FeAl (Pm-3m, No. 221), stretched along [111], otherwise unconstrained | r2SCAN meta-GGA (remark: a lower, probably false magnetic state was set aside; run without spin, though a magnetic state lies lower at the highest stress; past the first instability in r2SCAN) | separation of the iron–aluminum neighbours most extended by the load at 17.5% applied tensile strain 2.890 Å | separation of the iron–aluminum neighbours most extended by the load at 20% applied tensile strain 2.951 Å | separation of the iron–aluminum neighbours most extended by the load at 22.5% applied tensile strain 3.013 Å | separation of the iron–aluminum neighbours most extended by the load at 25% applied tensile strain 3.074 Å | separation of the iron–aluminum neighbours most extended by the load at 27.5% applied tensile strain 3.136 Å | separation of the iron–aluminum neighbours most extended by the load at 30% applied tensile strain 3.197 Å